With DFT (r2SCAN), we obtain for the (0001) surface of ErCu3S3 [R-3] a surface energy of 0.43 J/m2.
With r2SCAN+U, we obtain for the (010) facet of calcium manganese tin oxide (Ca2MnSnO6) [P2_1/c] a surface energy of 1.45 J/m2.
Calculations on the (101) facet of samarium cobalt germanide (SmCoGe) [Pnma] with DFT (r2SCAN) yield a surface energy of 1.00 J/m2.
With r2SCAN+rVV10, we obtain for the (211) facet of Si2BAs [I-42d] (remark: may be polar) a surface energy of 1.75 J/m2.
Calculations on the (001) facet of inverse spinel nickel ferrite [Imma] with DFT (r2SCAN) (remark: may be polar) yield a surface energy of 1.52 J/m2.
With r2SCAN+rVV10, we obtain for the (11-1) facet of NbIBr2Cl [C2/m] (remark: perhaps lowered by a distortion) a surface energy of 0.19 J/m2.
With r2SCAN+rVV10, we obtain for the (10-2) facet of tin vanadium oxide (SnV4O12) [P-1] a surface energy of 0.62 J/m2.
With DFT (r2SCAN), we obtain for the (012) facet of barium iron oxide (Ba2FeO4) [P2_1/c] a surface energy of 0.69 J/m2.
Calculations on the (131) facet of praseodymium nitride (Pr6N5) [C2/m] with DFT (r2SCAN) yield a surface energy of 0.83 J/m2.
With r2SCAN+rVV10, we obtain for the (11-20) facet of Zn2TeS [R3m] a surface energy of 0.36 J/m2.
With DFT (r2SCAN), we obtain for the (11-1) facet of LiSrMgSiN3 [C2/m] a surface energy of 1.11 J/m2.
With DFT (r2SCAN), we obtain for the (010) facet of BaGe (barium monogermanide) [Cmcm] a surface energy of 0.29 J/m2.
Calculations on the (111) facet of NiV2O6 (nickel metavanadate) [P4_2/mnm] with r2SCAN+U (remark: perhaps lowered by a distortion) yield a surface energy of 0.51 J/m2.
With DFT (r2SCAN), we obtain for the (11-20) surface of RaAl2O4 [P6322] a surface energy of 1.55 J/m2.
With r2SCAN+U, we obtain for the (10-11) surface of TiNb3O6 [R-3] a surface energy of 0.92 J/m2.
With DFT (r2SCAN), we obtain for the (001) surface of Ba2Ru7O18 [P-1] a surface energy of 0.98 J/m2.
Calculations on the (10-14) surface of Na2Sr2Ag15 [R-3m] with DFT-PBEsol yield a surface energy of 0.86 J/m2.
With DFT (r2SCAN), we obtain for the (101) facet of calcium gallium nitride (Ca3Ga2N4) [C2/c] a surface energy of 1.05 J/m2.
Calculations on the (100) surface of C6Te2F12 [P21/c] with DFT (r2SCAN) yield a surface energy of 0.03 J/m2.
Calculations on the (10-14) facet of PbTi(BO3)2 [R-3] with DFT (r2SCAN) yield a surface energy of 0.58 J/m2.
Calculations on the (001) surface of SmSbTe [P4/nmm] with DFT (r2SCAN) yield a surface energy of 0.33 J/m2.
With DFT (r2SCAN), we obtain for the (201) facet of perovskite terbium manganite (remark: may be polar) a surface energy of 1.36 J/m2.
With DFT (r2SCAN), we obtain for the (011) surface of CdZn3Au2Ga2S8 [P1] a surface energy of 0.24 J/m2.
Calculations on the (010) facet of manganese iron silicide (Mn5Fe5Si6) [Amm2] with DFT (r2SCAN) yield a surface energy of 2.07 J/m2.